Computed values

PBEsol run on tetragonal CrRu2Zn (P4/mmm), Mg-for-Zn substitution (Mg_Zn), x_Mg = 12.5% finished: density of states within about 0.4 eV of the Fermi energy = 0.869 states/eV per atom, spin polarization near the Fermi level = 10.59 %, maximum local spin moment = 0.387 μB